Calculated properties

r²SCAN, from the optical spectrum gives SrLuPt2P2 (P-3m1, No. 164) a plasma energy of the free electrons of 4.14 eV.
r²SCAN, from the optical spectrum predicts that Zr5CuPb3 (P63/mcm, No. 193) has a plasma energy of the free electrons of 2.70 eV.
r²SCAN+rVV10, from the optical spectrum gives Sr3MgPt2 (P21/m, No. 11) a plasma energy of the free electrons of 2.77 eV.
r²SCAN+rVV10, from the optical spectrum predicts that HgNbS2 (P-6m2, No. 187) has a plasma energy of the free electrons of 3.77 eV.
r²SCAN, from the optical spectrum predicts that LiMgPdGe (F-43m) has a plasma energy of the free electrons of 6.44 eV.
r²SCAN, from the optical spectrum predicts that Li9Cu5Si5 (I-4, No. 82) has a plasma energy of the free electrons of 6.19 eV.
r²SCAN+rVV10, from the optical spectrum gives Si9Sb (I-4m2, No. 119) a plasma energy of the free electrons of 2.89 eV.
r²SCAN, from the optical spectrum predicts that Li3Al2 (R-3m, No. 166) has a plasma energy of the free electrons of 5.47 eV.
r²SCAN, from the optical spectrum gives Th2Re2Si2C (C2/m, No. 12) a plasma energy of the free electrons of 1.73 eV.
r²SCAN+rVV10, from the optical spectrum predicts that ordered AgTe1.25Se0.75 (P-3m1, No. 164) has a plasma energy of the free electrons of 5.23 eV.
r²SCAN, from the optical spectrum predicts that Mg2RhSi (F-43m, No. 216) has a plasma energy of the free electrons of 5.71 eV.
r²SCAN, from the optical spectrum predicts that Y3AsS2 (R-3m, No. 166) has a plasma energy of the free electrons of 3.72 eV.
r²SCAN, from the optical spectrum predicts that Mg6TiAlB4 (P-6m2, No. 187) has a plasma energy of the free electrons of 5.45 eV.
r²SCAN, from the optical spectrum predicts that Y2Mo3Sn4 (Immm, No. 71) (wavelength: 250, thickness: 10) has a plasma energy of the free electrons of 3.12 eV.
r²SCAN+rVV10, from the optical spectrum predicts that shandite-type Ni3In2S2 has a plasma energy of the free electrons of 3.32 eV.
PBEsol, from the optical spectrum predicts that Ca2Pt2Si (C2/c, No. 15) (wavelength: 633, thickness: 10) has a plasma energy of the free electrons of 3.66 eV.